Computed values

## CaNiO3 (P63mc)
r2SCAN+rVV10 results
remark: doubtful
hole mass (harmonic mean over directions): 1.551 m_e

## tetragonal Cd2Be3S5 (I-4m2)
PBEsol results
hole mass (harmonic mean over directions): 0.461 m_e

## β-cristobalite silica (I-42d), +1.2% biaxial strain in the (100) plane
HSE06 results
remark: doubtful: two programs disagree under PBEsol
hole mass (harmonic mean over directions): 2.266 m_e

## Cd2Pb2SeTe3 (Fmm2)
r²SCAN results
remark: doubtful
hole mass (harmonic mean over directions): 0.557 m_e